| Crystal | Symmetry | Method | Bulk modulus B_0 [GPa] |
|---|---|---|---|
| tetragonal WIr5Al4 | P4/mmm | DFT-PBEsol | 264 |